{"compound": "CsPbBrCl2", "space_group": "P4/mmm", "system": "+1.5% uniaxial strain along [001]", "method": "PET-MAD-S 1.6 (machine-learned potential)", "atomic volume [Å^3/atom]": 39}
{"compound": "orthorhombic NbTaS₅", "space_group": "No. 38", "method": "SevenNet-l3i5 (machine-learned potential)", "remark": "doubtful: it relaxed to a cell whose proportions differ from the given one's by over 8%; without LO-TO splitting", "highest phonon wavenumber at q = 0 (without LO–TO splitting) [cm^-1]": 375}
{"compound": "rhombohedral V₄Sr₅LiO₁₅", "space_group": "No. 166", "method": "DFT (r2SCAN)", "largest on-site spin moment [Bohr magnetons]": 0.510}
{"compound": "orthorhombic Nb₂TaCN₂", "space_group": "No. 71", "system": "biaxially strained by +3% in the (001) plane, cell otherwise fixed", "method": "DFT-PBE", "DOS near EF (about ±0.2 eV) [states/eV per atom]": 0.478, "energy relative to the unstrained structure [meV/atom]": 40.28, "direction-averaged in-plane stress σip (positive for tension) [GPa]": 18.28}
{"compound": "SnTiZrS₆", "system": "two-dimensional crystal", "method": "DFT-PBEsol", "conduction band minimum below the vacuum level [eV]": 5.6}
{"compound": "t-Se", "system": "-3.6% biaxial strain parallel to (0001)", "method": "PBE+D3(BJ)", "cell length a [Å]": 3.915, "length of lattice vector c [Å]": 5.242, "ρ [g/cm3]": 5.655, "average distance from each atom to its closest neighbor [Å]": 2.464, "shortest bond length from Se to its first coordination sphere [Å]": 2.464, "maximum distance from Se to its first-shell neighbors [Å]": 2.464, "experiment": "unstrained Se (gray, P3121): a = 4.36, c = 4.95 Å (298 K); unstrained Se (α, blue, hexagonal, P3121): density 4.79 g/cm³ (293 K)"}
{"compound": "hexagonal B₂NP", "space_group": "No. 187", "system": "cell parameters taken from B₂NAs", "method": "PBE0", "computed bandgap [eV]": 0.0}
{"compound": "monoclinic SnCrBiO₅", "space_group": "No. 12", "method": "DFT (r2SCAN)", "computed gap between occupied and unoccupied bands at the sampled k-points (may overestimate the band gap, reported as 0 below 0.1 eV) [eV]": 0.22}
{"compound": "SiGe5N8", "space_group": "Pm", "system": "+1.5% uniaxial strain along [001], other dimensions held", "method": "DFT-PBEsol", "conduction-band effective mass [m0]": 0.28}
{"compound": "RuIrCo", "space_group": "Imm2", "system": "-2.4% uniaxial strain along [001]", "method": "PET-OMat-S (machine-learned potential)", "atomic volume [Å^3/atom]": 13}
{"compound": "CsCl-type AgLi", "system": "+2% strain along the [110] axis, no transverse cell relaxation", "method": "PET-OMat-S (machine-learned potential)", "lowest optical phonon frequency at Γ (imaginary shown as negative) [cm^-1]": 287.4}
{"compound": "orthorhombic Zn₃Na₂GeAs₄", "space_group": "No. 21", "method": "DFT-PBE", "atomic volume [Å^3/atom]": 23}
{"compound": "monoclinic ordered PtPdGe₀.₅Si₁.₅", "space_group": "No. 6", "system": "+0.5% biaxial strain parallel to (001)", "method": "PET-OMAD-S (machine-learned potential)", "atomic volume [Å^3/atom]": 15}
{"compound": "hexagonal LaSr", "space_group": "No. 187", "method": "PET-MAD-S 1.6 (machine-learned potential)", "VRH shear modulus G [GPa]": 9.36, "E_VRH [GPa]": 23.44, "total energy with respect to the Cmmm structure [meV/atom]": -4.71, "Poisson's ratio (Hill)": 0.252, "longitudinal wave speed cL in a polycrystal [km/s]": 2.528, "transverse wave speed cT in a polycrystalline solid [km/s]": 1.456}
{"compound": "hexagonal ordered Si₀.₅Ge₀.₅", "space_group": "No. 194", "method": "GFN1-xTB (tight binding)", "atomic volume [Å^3/atom]": 19}
{"compound": "rhombohedral CrW₄", "space_group": "No. 166", "system": "-1% biaxial strain parallel to (112̄0)", "method": "DFT-PBE", "cell length a [Å]": 4.404, "length of lattice vector c [Å]": 13.40, "ρ [g/cm3]": 17.27, "average distance from each atom to its closest neighbor [Å]": 2.671, "shortest bond length from Cr to its first coordination sphere [Å]": 2.669, "maximum distance from Cr to its first-shell neighbors [Å]": 2.713}